Simulation summary

[DFT-HSE06] lanthanum yttrium sulfide (10-1) surface (P2_1/m, no. 11), outermost layer S (out of LaS), subsurface S, Y, La (out of LaS) and S, from the bulk band edges: IP = 6.49 eV
[DFT-r2SCAN] zinc manganese sulfide ZnMnS2 (P3m1, no. 156), (10-10) surface, outermost layer MnS, subsurface ZnS, from the bulk band edges: IP = 5.85 eV
[DFT-HSE06] zinc oxide (21-30) surface (P6_3mc, no. 186), outermost layer ZnO (out of Zn3O3), subsurface Zn2O2 (out of Zn3O3) and Zn2O2, from the bulk band edges: IP = 6.92 eV; vs observed: ZnO (zincite, P63mc): ionisation energy 7.8 eV (film, nanostructure, nanocrystalline coating, surface not cleaned in vacuum, XPS valence band edge)
[DFT-HSE06] ordered BeSnAs0.5P1.5 (100) surface (C2, no. 5), outermost layer half a layer of AsP, subsurface BeSn, from the bulk band edges: IP = 5.58 eV
[r²SCAN+rVV10] Sr3As4 (Fdd2), (100) surface, ending in 2 As over 3 Sr, from the bulk band edges: IP = 4.00 eV
[DFT-r2SCAN] Ge5TeSe4 (C2/m), (31-2) surface, ending in Ge5TeSe4 over Ge5TeSe4, from the bulk band edges: IP = 3.90 eV
[DFT-r2SCAN] barium aluminum oxide BaAl4O7 (Pnma, no. 62), (010) surface, outermost layer Al, subsurface 2 O, from the bulk band edges: IP = 7.27 eV
[r²SCAN+U] α-NiMoO4 (C2/m), (001) surface, ending in O (out of 3 O) over Mo, from the bulk band edges: IP = 8.17 eV
[DFT-HSE06] Ag2InGaSe4 (I-4), (101) surface, ending in Se over In, from the bulk band edges: IP = 6.04 eV
[DFT-HSE06] Sr3V2H2O5 (Immm), (101) surface, ending in H over Sr and H, from the bulk band edges: IP = 3.38 eV
[DFT-r2SCAN] zinc orthostannate (111) surface (Cmmm, no. 65), outermost layer 2 O, subsurface Zn, from the bulk band edges: IP = 6.43 eV; vs observed: Zn2SnO4 (Fd-3m): ionisation energy 7.94 eV
[DFT-HSE06] ScAs3S6 (001) surface (P2_1/m, no. 11), outermost layer S (out of AsS2), subsurface AsS (out of AsS2) and As, from the bulk band edges: IP = 5.90 eV
[r²SCAN+rVV10] KHgSbS3 (11-3) surface (C2/c, no. 15), outermost layer half a layer of K, subsurface S, from the bulk band edges: IP = 4.89 eV
[r²SCAN+rVV10] In2Te2S (010) surface (Imm2, no. 44), outermost layer InTe, subsurface S, from the bulk band edges: IP = 6.04 eV
[r²SCAN+rVV10] C8H4O4Sn (001) surface (C2, no. 5), outermost layer H, subsurface H and C, from the bulk band edges: IP = 5.20 eV
[DFT-HSE06] ZnFeAlO4 (Imma), (110) surface, ending in half a plane of Zn over FeAlO4, from the bulk band edges: IP = 6.47 eV